Computed values

MoBO3 (space group R-3c, #167), temperature: 300, mass of: Mo, mass: 69.7 by Boltzmann equation in r2SCAN, with Mo's mass set to 69.7 (remark: without scattering by spins) -> r2SCAN lattice thermal conductivity κ_lat in the b direction at 300 K from the Boltzmann transport equation with one element's mass altered 36.65 W/m-K, r²SCAN Boltzmann transport lattice thermal conductivity κ_lat along c at 300 K with an artificial mass for one element 32.99 W/m-K